First-principles data

LDA + Kubo-Greenwood on PBEsol geometries gives randomly placed Al atoms on Ir sites in IrAl (space group Pm-3m) (2.8 per 100 lattice sites, or 6% of the Ir sites, atoms at rest, averaged over directions) (remark: not checked against measurements; over 15% unsure, as the sampled cells differ; the extrapolation to zero broadening is over 20% unsure; spin-orbit coupling, which is left out, would probably raise it) a residual resistivity of 46.0 μΩ cm and a residual resistivity per defect concentration of 16 μΩ cm per % of sites.

r²SCAN + Kubo-Greenwood on PBEsol geometries gives randomly placed O atoms on N sites in W2N (space group I41/amd) (6.2 per 100 lattice sites, or 19% of the N sites, atoms at rest, averaged over directions) (remark: not checked against measurements) a residual resistivity of 36.8 μΩ cm and a residual resistivity per defect concentration of 5.9 μΩ cm per % of sites.

PBEsol + Kubo-Greenwood gives TiSi₂ (amorphous) (static configuration from a melt quench) (remark: the same calculation in r2SCAN missed its lab check on glasses; such Si-rich glasses come out far too low; a learned potential made the glass) a residual resistivity of 174 μΩ cm.

PBEsol + Kubo-Greenwood predicts that randomly located oxygen interstitial defects (O_i) in RuAl (space group Pm3̄m) (N_defects/N_sites = 11.8/100, static ions, directional average) (remark: not checked against measurements; over 15% unsure, as the sampled cells differ) has a residual resistivity of 157 μΩ cm and a residual resistivity per defect concentration of 13 μΩ cm per % of sites.

LDA + Kubo-Greenwood on PBEsol geometries predicts that Rh₈₀O₂₀ (amorphous) (static configuration from a melt quench) (remark: the same calculation in r2SCAN missed its lab check on glasses; a learned potential made the glass) has a residual resistivity of 92.7 μΩ cm.

r²SCAN + Kubo-Greenwood on PBEsol geometries gives chemical (antisite) disorder in Os₂Al₃ (space group I4/mmm) (long-range order parameter 0.75, where 1 is ordered and 0 random, begun with parallel moments, atoms at rest, averaged over directions, two spin channels in parallel) (remark: not checked against measurements; spin mixing could raise it; the true value may be far higher, owing to localization; spin-orbit coupling, which is left out, would probably raise it; some moments ended antiparallel, which may not be the lowest order; this functional tends to overestimate metals' moments) a residual resistivity of 392 μΩ cm.

r²SCAN + Kubo-Greenwood on PBEsol geometries predicts that randomly placed Al atoms on Zr sites in ZrN (space group Fm-3m) (5.8 per 100 lattice sites, or 12% of the Zr sites, atoms at rest, averaged over directions) (remark: not checked against measurements) has a residual resistivity of 27.5 μΩ cm and a residual resistivity per defect concentration of 4.8 μΩ cm per % of sites.

PBEsol + Kubo-Greenwood predicts that chemical (antisite) disorder in Al₂Ti (space group Cmmm) (direction-averaged, atomic motion neglected, long-range order 0.74, ordered limit 1, random limit 0) (remark: not checked against measurements; run without spin, though such a defect may be magnetic) has a residual resistivity of 144 μΩ cm.

LDA + Kubo-Greenwood on PBEsol geometries predicts that aluminum atoms randomly occupying cobalt lattice sites in CoAl (space group Pm3̄m) (6% of Co sites, equivalent to 2.8 per 100 total lattice sites, no thermal vibrations, isotropic average) (remark: not checked against measurements; over 15% unsure, as the sampled cells differ; the extrapolation to zero broadening is over 20% unsure) has a residual resistivity of 45.6 μΩ cm and a residual resistivity per defect concentration of 16 μΩ cm per % of sites.

r²SCAN + Kubo-Greenwood on PBEsol geometries predicts that randomly distributed Si vacancies in IrSi (space group Pnma) (6% of Si sites, equivalent to 3.0 per 100 total lattice sites, no thermal vibrations, isotropic average) (remark: not checked against measurements; over 15% unsure, as the sampled cells differ; part may come from the host's own distortion; a cell changed shape, which a film might not allow) has a residual resistivity of 200 μΩ cm and a residual resistivity per defect concentration of 67 μΩ cm per % of sites.

PBEsol + Kubo-Greenwood gives chemical (antisite) disorder in Al₃Hf (space group I4/mmm) (D0₂₂-type, degree of long-range order 0.00 on a scale from 0 (random) to 1 (ordered), no phonons, directionally averaged) (remark: not checked against measurements; a cell changed shape, which a film might not allow) a residual resistivity of 117 μΩ cm.

PBEsol + Kubo-Greenwood gives antisite disorder in VSi2 (space group P6222) (long-range order parameter 0.76, where 1 is ordered and 0 random, atoms at rest, averaged over directions) (remark: not checked against measurements; the host has few or slow carriers, so it may be off severalfold) a residual resistivity of 205 μΩ cm.

LDA + Kubo-Greenwood on PBEsol geometries predicts that randomly placed H atoms on C sites in TiC (space group Fm-3m) (2.9 per 100 lattice sites, or 6% of the C sites, atoms at rest, averaged over directions) (remark: not checked against measurements) has a residual resistivity of 165 μΩ cm and a residual resistivity per defect concentration of 57 μΩ cm per % of sites.

r²SCAN + Kubo-Greenwood on PBEsol geometries predicts that hydrogen atoms randomly occupying nitrogen lattice sites in TiN (space group Fm3̄m) (6% of N sites, equivalent to 2.9 per 100 total lattice sites, no thermal vibrations, isotropic average) (remark: not checked against measurements) has a residual resistivity of 39.1 μΩ cm and a residual resistivity per defect concentration of 14 μΩ cm per % of sites.

LDA + Kubo-Greenwood on PBEsol geometries predicts that randomly placed Si vacancies in CoSi2 (space group Fm-3m) (12.1 per 100 lattice sites, or 18% of the Si sites, atoms at rest, averaged over directions) (remark: not checked against measurements; the lattice partly rebuilt itself on relaxing; a cell changed shape, which a film might not allow; not fully relaxed) has a residual resistivity of 261 μΩ cm and a residual resistivity per defect concentration of 22 μΩ cm per % of sites.

LDA + Kubo-Greenwood on PBEsol geometries gives randomly distributed Pt vacancies in PtAl (space group P2₁3) (12% of Pt sites, equivalent to 6.2 per 100 total lattice sites, no thermal vibrations, isotropic average) (remark: not checked against measurements; the host has few or slow carriers, so it may be off severalfold; spin-orbit coupling, which is left out, would probably raise it) a residual resistivity of 120 μΩ cm and a residual resistivity per defect concentration of 19 μΩ cm per % of sites.

r²SCAN + Kubo-Greenwood on PBEsol geometries predicts that Ta₅₄Si₃₆C₁₀ (amorphous) (static configuration from a melt quench) (remark: this method missed its lab check on glasses; a learned potential made the glass) has a residual resistivity of 181 μΩ cm.

r²SCAN + Kubo-Greenwood on PBEsol geometries gives randomly distributed Ni vacancies in NiAl (space group Pm3̄m) (24% of Ni sites, equivalent to 11.8 per 100 total lattice sites, no thermal vibrations, isotropic average) (remark: not checked against measurements) a residual resistivity of 40.4 μΩ cm and a residual resistivity per defect concentration of 3.4 μΩ cm per % of sites.

LDA + Kubo-Greenwood on PBEsol geometries gives randomly placed Ni atoms on Si sites in NiSi2 (space group Fm-3m) (12.1 per 100 lattice sites, or 18% of the Si sites, atoms at rest, averaged over directions) (remark: not checked against measurements) a residual resistivity of 64.6 μΩ cm and a residual resistivity per defect concentration of 5.3 μΩ cm per % of sites.

LDA + Kubo-Greenwood on PBEsol geometries gives Al₄Ca (amorphous) (static configuration from a melt quench) (remark: the same calculation in r2SCAN missed its lab check on glasses; a learned potential made the glass) a residual resistivity of 92.5 μΩ cm.

PBEsol + Kubo-Greenwood gives silicon atoms randomly occupying tungsten lattice sites in WSi₂ (space group I4/mmm) (17% of W sites, equivalent to 5.8 per 100 total lattice sites, no thermal vibrations, isotropic average) (remark: not checked against measurements; the host has few or slow carriers, so it may be off severalfold) a residual resistivity of 272 μΩ cm and a residual resistivity per defect concentration of 47 μΩ cm per % of sites.

PBEsol + Kubo-Greenwood gives silicon atoms randomly occupying copper lattice sites in Cu (space group Fm3̄m) (N_defects/N_sites = 12.0/100, static ions, directional average) (remark: not checked against measurements) a residual resistivity of 26.8 μΩ cm and a residual resistivity per defect concentration of 2.2 μΩ cm per % of sites.

LDA + Kubo-Greenwood on PBEsol geometries gives randomly located hydrogen interstitial defects (H_i) in MoSi₂ (space group I4/mmm) (N_defects/N_sites = 12.2/100, static ions, directional average) (remark: not checked against measurements; the extrapolation to zero broadening is over 20% unsure; may be somewhat high, as the method gives the perfect crystal a resistivity too; the host has few or slow carriers, so it may be off severalfold) a residual resistivity of 13.2 μΩ cm and a residual resistivity per defect concentration of 1.1 μΩ cm per % of sites.

r²SCAN + Kubo-Greenwood on PBEsol geometries gives boron atoms randomly occupying carbon lattice sites in TaC (space group Fm3̄m) (24% of C sites, equivalent to 12.0 per 100 total lattice sites, no thermal vibrations, isotropic average) (remark: not checked against measurements) a residual resistivity of 8.1 μΩ cm and a residual resistivity per defect concentration of 0.67 μΩ cm per % of sites.